Within r²SCAN+U, a random alloy of GdTi0.75Mn0.25O3 (Pnma, no. 62) is found to have a site-averaged size of the atomic-sphere spin moment on gadolinium of 6.83 μ_B, a site-averaged size of the atomic-sphere spin moment on titanium of 0.46 μ_B and a site-averaged size of the atomic-sphere spin moment on manganese of 4.10 μ_B.